Simulation summary

amorphous SiO2 with 4.1 OH per nm², reaction O-H* + MoOCl4 → O-MoOCl3* + HCl at a full inhibitor layer of acetic acid (bound by AcOH + OH* → C2H3O2* + H2O; 3.4 per nm²), less one molecule per cell,, 1.45 nm² cell by rev-vdW-DF2//r2SCAN+rVV10 (remark: not checked against measurements; one patch of a glass that a learned potential made; the slab has a lower form) => apparent activation energy relative to the separated reactants 0.30 eV, activation energy from the adsorbed state 1.10 eV, inhibitor-induced shift in transition-state energy (inhibited minus uninhibited surface, each at its best site) 0.58 eV, ΔE_rxn (separated reactants → adsorbed products) -0.45 eV, reaction energy from the separated reactants to the separated products -0.18 eV
a-HfO2 with a surface OH coverage of 6.7 per nm², reaction O-H* + Ru(tmm)(CO)3 → O-Ru(CO)3(tmm·H)* (Ru(tmm)(CO)3 = tricarbonyl(trimethylenemethane)ruthenium) at a full inhibitor layer of aniline (bound by aniline + OH* → C6H6N* + H2O; 4.2 per nm²), less one molecule per cell,, 1.19 nm² periodic slab model by r2SCAN+rVV10 (remark: not checked against measurements; one patch of a glass that a learned potential made) => apparent activation energy relative to the separated reactants 2.44 eV, activation energy from the adsorbed state 3.02 eV, inhibitor-induced shift in transition-state energy (inhibited minus uninhibited surface, each at its best site) 2.15 eV, ΔE_rxn (separated reactants → adsorbed products) 1.15 eV
bare tungsten(110), reaction MoO2Cl2 → MoO2Cl* + Cl* at a full inhibitor layer of 3-hexyne (bound by hexyne → C6H9* + ½ H2; 3.4 per nm²), less one molecule per cell,, 1.48 nm² periodic slab model by optB88-vdW//r2SCAN+rVV10 (remark: not checked against measurements; an unconfirmed saddle) => apparent activation energy relative to the separated reactants -3.99 eV, activation energy from the adsorbed state 0.32 eV
a-Al2O3 with a surface OH coverage of 7.2 per nm², reaction O-H* + Si(nPr)Cl3 → O-Si(nPr)Cl2* + HCl (Si(nPr)Cl3 = trichloro(propyl)silane), 1.11 nm² periodic slab model by rev-vdW-DF2//r2SCAN+rVV10 (remark: r2SCAN+rVV10 missed its lab check on barriers; one patch of a glass that a learned potential made; other bonds change too; the slab has a lower form) => apparent activation energy relative to the separated reactants -0.57 eV
bare ruthenium(0001), reaction HfCpCl3 → C5H4Cl3Hf* + H* (by C-H scission; HfCpCl3 = trichloro(cyclopentadienyl)hafnium) at a full inhibitor layer of butanethiol (bound by BuSH → C4H9S* + ½ H2; 5.7 per nm²), 1.57 nm² periodic slab model by optB88-vdW//r2SCAN+rVV10 (remark: not checked against measurements; from a constrained structure, not a true saddle; the inhibitors move aside, over an unknown barrier) => apparent activation energy relative to the separated reactants 5.18 eV, activation energy from the adsorbed state 5.82 eV, inhibitor-induced shift in transition-state energy (inhibited minus uninhibited surface, each at its best site) 6.91 eV
amorphous Si3N4 with 4.3 NH2 and 4.3 NH per nm², reaction Ru(tmm)(CO)3 → Ru(tmm)(CO)2* + CO (Ru(tmm)(CO)3 = tricarbonyl(trimethylenemethane)ruthenium) at a full inhibitor layer of butyltrihydroxysilane (bound by Si(nBu)(OH)3 + NH2* → SiC4H11O3* + NH3; 3.4 per nm²), less one molecule per cell,, 1.16 nm² cell by r2SCAN+rVV10 (remark: not checked against measurements; its edge-sharing tetrahedra may be unusually reactive; one patch of a glass that a learned potential made; the reference layer relaxed to a lower form; the slab has a lower form) => apparent activation energy relative to the separated reactants 1.48 eV, activation energy from the adsorbed state 2.21 eV, inhibitor-induced shift in transition-state energy (inhibited minus uninhibited surface, each at its best site) 0.56 eV, ΔE_rxn (separated reactants → adsorbed products) 1.10 eV, reaction energy from the separated reactants to the separated products 1.10 eV
bare platinum(111), reaction Mo(C6H6)2 → C12H11Mo* + H* (by C-H scission), 1.07 nm² periodic slab model by optB88-vdW//r2SCAN+rVV10 (remark: r2SCAN+rVV10 missed its lab check on barriers; crowded by its periodic images; its electronic state is in doubt) => apparent activation energy relative to the separated reactants -1.45 eV
pristine TiN(100), reaction Ru(EtCp)2 → C14H17Ru* + H* (by C-H scission, on the surface's metal atoms; Ru(EtCp)2 = bis(ethylcyclopentadienyl)ruthenium) at a full inhibitor layer of bis(dimethylamino)dimethylsilane (bound by SiMe2(NMe2)2 → SiC4H12N* + C2H6N*; 1.1 per nm²), less one molecule per cell,, 1.78 nm² periodic slab model by rev-vdW-DF2//r2SCAN+rVV10 (remark: not checked against measurements; from a constrained structure, not a true saddle) => apparent activation energy relative to the separated reactants 0.40 eV, activation energy from the adsorbed state 1.34 eV, inhibitor-induced shift in transition-state energy (inhibited minus uninhibited surface, each at its best site) -0.09 eV
hydroxylated monoclinic ZrO2(-111) with 4.5 bridging OH nm⁻², reaction [C5H13O2Si]* + Ru(tmm)(CO)3 → [C5H13O2Si]Ru(tmm)(CO)2* + CO (Ru(tmm)(CO)3 = tricarbonyl(trimethylenemethane)ruthenium) at a full inhibitor layer of trimethoxy(propyl)silane (bound by Si(nPr)(OMe)3 + H* → SiC5H13O2* + CH4O; 2.3 per nm²), 1.33 nm² periodic slab model by optB88-vdW//r2SCAN+rVV10 (remark: not checked against measurements; from a constrained structure, not a true saddle) => apparent activation energy relative to the separated reactants 3.99 eV, activation energy from the adsorbed state 4.57 eV
bare Cu(111), reaction [C4H9S]* + MoCl5 → Cl* + [C4H9S]MoCl4 at a full inhibitor layer of butanethiol (bound by BuSH → C4H9S* + ½ H2; 6.1 per nm²), 1.48 nm² cell by optB88-vdW//r2SCAN+rVV10 (remark: not checked against measurements; a higher saddle may lie on the way; an inhibitor lifts off the surface, over an unknown barrier; from a constrained structure, not a true saddle; includes a rearrangement of the surface; the top may be a constrained point on the way into the layer) => apparent activation energy relative to the separated reactants 1.26 eV